{"compound": "clean TiN(100) versus amorphous Al2O3 with a surface OH density of 7.2 per nm²", "system": "initial uptake of MoOCl4 after the inhibitor pyridine (100 Pa; a full layer wherever it stays), precursor partial pressure 10 Pa", "method": "transition-state theory on r²SCAN+rVV10 (no better than guessing on published processes)", "remark": "this method missed its lab check on sticking probabilities; first steps on ideal surfaces, not a film's selectivity; one patch of a glass that a learned potential made; the limits are for a further step that takes 1 s or no time; the slab has a lower form; this approach missed its lab check on selectivity; uptake on TiN(100) may be too high", "lower limit of log10 of the uptake rate on TiN(100) over that on Al2O3 (550 °C)": -3.2, "upper limit of log10 of the uptake rate on TiN(100) over that on Al2O3 (550 °C)": 0.0}